Simulation summary

Q: What does detailed balance with unit sticking on rev-vdW-DF2 give for CO(ads) on Al3Ti(110) with Al termination (remark: this method missed its lab check on binding energies)?
A: The log10 of the desorption rate constant in s⁻¹ (200 °C) is 2.8, the log10 of the desorption rate constant in s⁻¹ (300 °C) is 5.0 and the log10 of the desorption rate constant in s⁻¹ (400 °C) is 6.5.

Task: estimate the detailed balance with unit sticking on rev-vdW-DF2 result for HI adsorbed on the Al-terminated θ-CuAl2(001) surface (remark: this method missed its lab check on binding energies; some starts fell apart, so it may be short-lived).
Answer: log10 of the desorption rate constant in s⁻¹ (200 °C) 11.4, log10 of the desorption rate constant in s⁻¹ (300 °C) 11.9 and log10 of the desorption rate constant in s⁻¹ (400 °C) 12.2

Task: estimate the detailed balance with unit sticking on rev-vdW-DF2 result for AlF on the (110) surface of molybdenum (remark: this method missed its lab check on binding energies).
Answer: log10 of the desorption rate constant in s⁻¹ (200 °C) -10.8, log10 of the desorption rate constant in s⁻¹ (300 °C) -6.3 and log10 of the desorption rate constant in s⁻¹ (400 °C) -3.1

Task: estimate the detailed balance with unit sticking on rev-vdW-DF2 result for Sc(N(CH3)2)3 adsorbed on Sc/Si-terminated ScSi(010) (axes c < a < b) (remark: this method missed its lab check on binding energies; the program warned about an electronic state).
Answer: log10 of the desorption rate constant in s⁻¹ (200 °C) -20.5, log10 of the desorption rate constant in s⁻¹ (300 °C) -13.5 and log10 of the desorption rate constant in s⁻¹ (400 °C) -8.7

Task: estimate the detailed balance with unit sticking on rev-vdW-DF2 result for SiHCl3 adsorbed on Ni/Si-terminated NiSi(111) (remark: this method missed its lab check on binding energies).
Answer: log10 of the desorption rate constant in s⁻¹ (200 °C) 12.2, log10 of the desorption rate constant in s⁻¹ (300 °C) 12.7 and log10 of the desorption rate constant in s⁻¹ (400 °C) 13.1

Task: estimate the detailed balance with unit sticking on r2SCAN+rVV10//rev-vdW-DF2 result for cyclo[C(CH2CH3)(SiCl3)CHCHCHCH]* on Si-terminated IrSi(011) (lattice axes b < a < c) (remark: the same calculation in rev-vdW-DF2 missed its lab check on binding energies).
Answer: log10 of the desorption rate constant in s⁻¹ (200 °C) -3.3, log10 of the desorption rate constant in s⁻¹ (300 °C) 0.8 and log10 of the desorption rate constant in s⁻¹ (400 °C) 3.6

Task: estimate the detailed balance with unit sticking on RPBE//rev-vdW-DF2 result for WOBr3 on the (110) surface of tungsten (remark: the same calculation in rev-vdW-DF2 missed its lab check on binding energies; a bond is so stretched that an adsorbate may be little more than its pieces; some starts fell apart, so it may be short-lived).
Answer: log10 of the desorption rate constant in s⁻¹ (200 °C) -16.1, log10 of the desorption rate constant in s⁻¹ (300 °C) -10.0 and log10 of the desorption rate constant in s⁻¹ (400 °C) -5.7

Task: estimate the detailed balance with unit sticking on r2SCAN+rVV10//rev-vdW-DF2 result for cyclo[CH2CH2CH2CHCH] adsorbed on Si-terminated C49-TiSi2(021) (axes a < c < b) (remark: the same calculation in rev-vdW-DF2 missed its lab check on binding energies).
Answer: log10 of the desorption rate constant in s⁻¹ (200 °C) 3.1, log10 of the desorption rate constant in s⁻¹ (300 °C) 5.7 and log10 of the desorption rate constant in s⁻¹ (400 °C) 7.4

Task: estimate the detailed balance with unit sticking on RPBE//rev-vdW-DF2 result for Ir(acac)(CO)2 adsorbed on Al/Ir-terminated IrAl(110) (acac: acetylacetonate) (remark: the same calculation in rev-vdW-DF2 missed its lab check on binding energies).
Answer: log10 of the desorption rate constant in s⁻¹ (200 °C) 9.6, log10 of the desorption rate constant in s⁻¹ (300 °C) 11.2 and log10 of the desorption rate constant in s⁻¹ (400 °C) 12.3

Task: estimate the detailed balance with unit sticking on r2SCAN+rVV10//rev-vdW-DF2 result for adsorbed SiBr4 on the Mo–Si-terminated t-MoSi2(110) surface (t = tetragonal) (remark: the same calculation in rev-vdW-DF2 missed its lab check on binding energies).
Answer: log10 of the desorption rate constant in s⁻¹ (200 °C) -8.1, log10 of the desorption rate constant in s⁻¹ (300 °C) -3.9 and log10 of the desorption rate constant in s⁻¹ (400 °C) -1.0

Q: What does detailed balance with unit sticking on rev-vdW-DF2 give for SiCl2(ads) on TaSi2(10-12) with Si termination (remark: this method missed its lab check on binding energies)?
A: The log10 of the desorption rate constant in s⁻¹ (200 °C) is -3.7, the log10 of the desorption rate constant in s⁻¹ (300 °C) is -0.2 and the log10 of the desorption rate constant in s⁻¹ (400 °C) is 2.2.

Q: What does detailed balance with unit sticking on rev-vdW-DF2 give for Al(EtCp)Cl2 adsorbed on Al/Co-terminated CoAl(110) (remark: this method missed its lab check on binding energies)?
A: The log10 of the desorption rate constant in s⁻¹ (200 °C) is -15.2, the log10 of the desorption rate constant in s⁻¹ (300 °C) is -9.2 and the log10 of the desorption rate constant in s⁻¹ (400 °C) is -5.0.